Calculated properties

Q: What does r2SCAN on a learned potential's paths give for vacancy-mediated O self-diffusion in ilmenite MgTiO₃ (ion charge: -2, path: the easiest that leads in all three directions)?
A: The energy barrier for 3D migration is 1.35 eV.

Q: What does r2SCAN on a learned potential's paths give for O hopping between interstitial positions in tetragonal GeO₂ (path: the easiest that leads in all three directions)?
A: The energy barrier for 3D migration is 0.32 eV.

Task: estimate the r2SCAN on a learned potential's paths result for vacancy-mediated vanadium self-diffusion in A15 V₃Ge (path: the easiest that leads in all three directions).
Answer: energy barrier for 3D migration 1.83 eV

Task: estimate the r2SCAN on a learned potential's paths result for vacancy-mediated Al self-diffusion in alumotantite (AlTaO₄) (ion charge: 3, path: the easiest that leads in all three directions).
Answer: energy barrier for 3D migration 5.12 eV

Q: What does r2SCAN on a learned potential's paths give for S migration by the vacancy mechanism in Nb3S4 (P63/m) (path: the easiest that leads in all three directions)?
A: The energy barrier for 3D migration is 3.14 eV.

Task: estimate the r2SCAN on a learned potential's paths result for vacancy-mediated B self-diffusion in tetragonal MoB (path: the easiest that leads in all three directions).
Answer: energy barrier for 3D migration 4.66 eV

Task: estimate the r2SCAN on a learned potential's paths result for In hopping between interstitial positions in tetragonal In4 Sc1 Y3 (No. 123) (path: the easiest that leads in all three directions).
Answer: energy barrier for 3D migration 1.05 eV

Task: estimate the r2SCAN+rVV10 on a learned potential's paths result for vacancy-mediated Mg self-diffusion in wurtzite MgSe (ion charge: 2, path: the easiest that leads in all three directions).
Answer: energy barrier for 3D migration 1.04 eV

Q: What does r2SCAN on a learned potential's paths give for Y migration by the vacancy mechanism in rhombohedral YOF (R-3m) (charge: 3, path: the easiest that leads in all three directions)?
A: The energy barrier for 3D migration is 3.86 eV.

Q: What does r2SCAN on a learned potential's paths give for Ni migration by the interstitial mechanism in Ni3InAl2 (P4/mmm) (path: the easiest that leads in all three directions)?
A: The energy barrier for 3D migration is 0.98 eV.

Q: What does r2SCAN on a learned potential's paths give for vacancy-mediated Ag self-diffusion in orthorhombic Ag3 P1 S4 (No. 31) (ion charge: 1, path: the easiest that leads in all three directions)?
A: The energy barrier for 3D migration is 0.42 eV.

Q: What does r2SCAN on a learned potential's paths give for vacancy-mediated Sr self-diffusion in monazite-type SrCrO₄ (ion charge: 2, path: the easiest that leads in all three directions)?
A: The energy barrier for 3D migration is 1.99 eV.

Q: What does r2SCAN+rVV10 on a learned potential's paths give for vacancy-mediated Ba self-diffusion in hexagonal As1 Au1 Ba1 (No. 194) (path: the easiest that leads in all three directions)?
A: The energy barrier for 3D migration is 3.35 eV.

Q: What does r2SCAN on a learned potential's paths give for La hopping between interstitial positions in rhombohedral Ir2 La3 (No. 148) (path: the easiest that leads in all three directions)?
A: The energy barrier for 3D migration is 0.63 eV.

Task: estimate the r2SCAN on a learned potential's paths result for vacancy-mediated O self-diffusion in monoclinic Ga1 Nb1 O4 (No. 12) (ion charge: -2, path: the easiest that leads in all three directions).
Answer: energy barrier for 3D migration 1.88 eV

Q: What does r2SCAN on a learned potential's paths give for Bi migration by the interstitial mechanism in ZrTi6Bi6 (P6/mmm) (path: the easiest that leads in all three directions)?
A: The energy barrier for 3D migration is 1.58 eV.

Q: What does r2SCAN on a learned potential's paths give for vacancy-mediated S self-diffusion in tetragonal Be1 S4 Zn3 (No. 121) (ion charge: -2, path: the easiest that leads in all three directions)?
A: The energy barrier for 3D migration is 1.80 eV.

Q: What does r2SCAN on a learned potential's paths give for Pd migration by the vacancy mechanism in MnPd2 (Pnma) (path: the easiest that leads in all three directions)?
A: The energy barrier for 3D migration is 1.13 eV.

Q: What does r2SCAN on a learned potential's paths give for vacancy-mediated Cu self-diffusion in orthorhombic Cu2 O7 V2 (No. 43) (ion charge: 2, path: the easiest that leads in all three directions)?
A: The energy barrier for 3D migration is 1.14 eV.

Task: estimate the r2SCAN on a learned potential's paths result for vacancy-mediated Na self-diffusion in monoclinic B1 Be2 F2 Na1 O3 (No. 5) (ion charge: 1, path: the easiest that leads in all three directions).
Answer: energy barrier for 3D migration 4.50 eV

Task: estimate the r2SCAN on a learned potential's paths result for vacancy-mediated La self-diffusion in orthorhombic Ag2 La3 Sn1 (No. 65) (path: the easiest that leads in all three directions).
Answer: energy barrier for 3D migration 0.57 eV

Q: What does r2SCAN on a learned potential's paths give for Cu hopping between interstitial positions in cubic Cu2 Hf1 In1 (No. 225) (path: the easiest that leads in all three directions)?
A: The energy barrier for 3D migration is 0.17 eV.

Task: estimate the r2SCAN on a learned potential's paths result for Ba hopping between interstitial positions in trigonal Ba1 Ge4 O9 (No. 150) (ion charge: 2, path: the easiest that leads in all three directions).
Answer: energy barrier for 3D migration 3.31 eV

Q: What does r2SCAN on a learned potential's paths give for vacancy-mediated In self-diffusion in monoclinic In1 O4 Ru1 (No. 14) (ion charge: 3, path: the easiest that leads in all three directions)?
A: The energy barrier for 3D migration is 4.01 eV.

Task: estimate the r2SCAN on a learned potential's paths result for vacancy-mediated Ga self-diffusion in tetragonal Ga10 La2 Ni1 (No. 139) (path: the easiest that leads in all three directions).
Answer: energy barrier for 3D migration 0.99 eV

Q: What does r2SCAN on a learned potential's paths give for N hopping between interstitial positions in monoclinic Hf2 N3 Y2 (No. 12) (path: the easiest that leads in all three directions)?
A: The energy barrier for 3D migration is 3.59 eV.

Task: estimate the r2SCAN on a learned potential's paths result for Se hopping between interstitial positions in rhombohedral ordered Cd₀.₂Zn₀.₈Se (No. 160) (path: the easiest that leads in all three directions).
Answer: energy barrier for 3D migration 0.64 eV

Q: What does r2SCAN+rVV10 on a learned potential's paths give for vacancy-mediated Ge self-diffusion in α-GeTe (No. 160) (ion charge: 2, path: the easiest that leads in all three directions)?
A: The energy barrier for 3D migration is 1.52 eV.

Q: What does r2SCAN on a learned potential's paths give for Cu hopping between interstitial positions in chalcopyrite CuAlSe₂ (No. 122) (ion charge: 1, path: the easiest that leads in all three directions)?
A: The energy barrier for 3D migration is 0.22 eV.

Task: estimate the r2SCAN on a learned potential's paths result for Sc hopping between interstitial positions in tetragonal Au1 Ru1 Sc2 (No. 123) (path: the easiest that leads in all three directions).
Answer: energy barrier for 3D migration 0.32 eV

Task: estimate the r2SCAN on a learned potential's paths result for vacancy-mediated Sr self-diffusion in tetragonal Ir1 Pd3 Sn4 Sr2 (No. 115) (path: the easiest that leads in all three directions).
Answer: energy barrier for 3D migration 7.28 eV

Task: estimate the r2SCAN+U on a learned potential's paths result for vacancy-mediated Mg self-diffusion in majindeite (Mg₂Mo₃O₈) (ion charge: 2, path: the easiest that leads in all three directions).
Answer: energy barrier for 3D migration 2.34 eV